Simulation summary

Crystal, Symmetry, System, Theory, Result
O₃PbZr, Amm2, -, HSE06@PBE, theoretical Eg (direct) 3.941 eV
ordered GaP₀.₄As₀.₆, I-4m2, "(001) biaxial strain, ε = -2.4%", DFT-LDA, lattice constant a 3.815 Å; c 28.17 Å; D_calc 5.146 g cm⁻³; mean nearest-neighbour distance 2.359 Å; minimum first-shell distance around P 2.336 Å; maximum first-shell bond length around phosphorus 2.336 Å